First-principles data

At the MACE-MPA-0 (machine-learned potential) level, tetragonal Cu₂ZnTiS₄ [I4̄, no. 82] shows a formation energy per atom of -0.7 eV atom⁻¹.
In the lab, EuSe (Fm-3m) shows a formation enthalpy of -392.4 kJ/mol (rock-salt, 298 K). According to MACE-MPA-0 (machine-learned potential), cubic EuSe [Fm3̄m, no. 225] has a formation energy per atom of -2.1 eV atom⁻¹.